LaCu₃Fe₄O₁₂ (space group No. 204) by r²SCAN linear response, mean field → Néel temperature in the mean-field approximation (linear response) 781 K
KFeS₂ (space group No. 15) by r²SCAN linear response, mean field → Néel temperature in the mean-field approximation (linear response) 1998 K
RbCoBr₃ (space group No. 167), transition: Néel by r²SCAN linear response, mean field → Néel temperature in the mean-field approximation (linear response) 407 K
CaOs2O6 (space group R32) by r²SCAN linear response, mean field → Néel temperature in the mean-field approximation (linear response) 992 K
Ba₂CrOsO₆ (space group No. 187) by r²SCAN linear response, mean field → Néel temperature in the mean-field approximation (linear response) 995 K
VPS₃ (space group No. 148) by r²SCAN linear response, mean field → Néel temperature in the mean-field approximation (linear response) 900 K
KNiFeF6 (space group P4mm) by r²SCAN linear response, mean field → Néel temperature in the mean-field approximation (linear response) 485 K
K2NiF4-type La₂NiO₄ by r²SCAN linear response, mean field → Néel temperature in the mean-field approximation (linear response) 597 K
SrFe₂Se₄ (space group No. 87), transition: Néel by r²SCAN linear response, mean field → Néel temperature in the mean-field approximation (linear response) 1797 K
MnFeO₃ (space group No. 9), transition: Néel by r²SCAN linear response, mean field → Néel temperature in the mean-field approximation (linear response) 871 K
NdCrS3 (space group Pnma) by r²SCAN linear response, mean field → Néel temperature in the mean-field approximation (linear response) 230 K
NiO (space group No. 164), transition: Néel by r²SCAN linear response, mean field → Néel temperature in the mean-field approximation (linear response) 584 K
FeF₃ (space group No. 62), transition: Néel by r²SCAN linear response, mean field → Néel temperature in the mean-field approximation (linear response) 677 K
NiSe (space group No. 194) by r²SCAN linear response, mean field → Néel temperature in the mean-field approximation (linear response) 722 K
MnV₄O₅ (space group No. 12), transition: Néel by r²SCAN linear response, mean field → Néel temperature in the mean-field approximation (linear response) 1037 K
LaNiO₂ (space group No. 123) by r²SCAN linear response, mean field → Néel temperature in the mean-field approximation (linear response) 352 K